r²SCAN predicts that tetragonal MoMn2Al (space group P4/mmm) (remark: doubtful) has a lowest zone-center optical phonon frequency (negative if imaginary) of 157.8 cm^-1. r2SCAN+D3(BJ) gives a nanosheet of monoclinic ZrSn4S2Se8 (space group Cm) (1-layer-thick film) an average nearest-neighbor distance of 2.656 Å, a vertical distance between the top and bottom atoms of 3.509 Å, a unit-cell parameter a of 3.790 Å and a b-axis length of 32.79 Å. HSE predicts that trigonal Zr4CSb2As (space group P-3m1) has a computed VBM–CBM gap of 0.00 eV. GGA-PBEsol predicts that a Ge-on-Sb substitution (site 2 of 3) in orthorhombic La2MnPd3Sb4 (space group C222) (1/12 substitution) (remark: not the ground state) has a DOS within ~0.4 eV of E_F of 0.545 states/eV per atom, a spin polarisation in the vicinity of the Fermi level of -28.49 %, a total magnetic moment per cell of 11.31 μ_B and a largest on-site spin moment of 3.560 μ_B. r²SCAN predicts that a (100)-oriented surface of orthorhombic Nb3N (space group Pnma) (thickness t = 13.7 Å) has a DOS within ~0.2 eV of E_F of 0.558 states/eV per atom. When CuSbS2 (Pnma) is measured, the ionisation energy is 4.98 eV (XPS). MS-B86bl gives a (001)-oriented surface of monoclinic CuSbS2 (space group C2/c) (thickness t = 8.0 Å) an ionization potential of 4.43 eV. HSE predicts that tetragonal Pb4SSeTe2 (space group P4mm) has a computed VBM–CBM gap of 0.66 eV. r²SCAN predicts that a neutral Li vacancy in LiH2AsOF6 (space group Imma) (44-atom cell) has a total magnetic moment per cell of 1 μ_B. r²SCAN gives a neutral Ga vacancy (next to 10 Ga, 1 Sr and 3 Zn) in triclinic SrZn3Ga9 (space group P-1) (cell size N_atoms = 26) a DOS within ~0.4 eV of E_F of 0.334 states/eV per atom. r2SCAN+SOC predicts that HgIn4As4Se (space group R3m) has an E_form of -0.38 eV atom⁻¹. LDA gives PbCd3S4 (space group Cm) a hole effective mass m_h* harmonically averaged over directions of 0.887 m_0. r²SCAN predicts that a (10-10)-oriented surface of rhombohedral Sc3Pt4In (space group R-3m) (thickness t = 5.3 Å) has a DOS within ~0.2 eV of E_F of 0.565 states/eV per atom. r2SCAN+D3(BJ)-ATM predicts that a neutral Sn vacancy in Sc2Pd2Sn (space group R-3m) (35-atom cell) has a DOS within ~0.4 eV of E_F of 0.381 states/eV per atom. MACE-MPA-0 (machine-learned potential) gives a (100)-oriented surface of orthorhombic CoCrAs2 (space group Pmn2_1) (thickness t = 10.4 Å) a surface energy γ of 1.16 J/m². GGA-PBEsol gives a (101)-oriented surface of tetragonal Hf5RhSb2 (space group I4/mcm) (thickness t = 4.9 Å) a computed VBM–CBM gap of 0.00 eV. AM05 gives the (110) surface of Nb2W2Mo (space group Fmm2) (7.8 Å film) (remark: doubtful: it includes the strain energy of another functional's geometry) a surface energy γ of 3.46 J/m².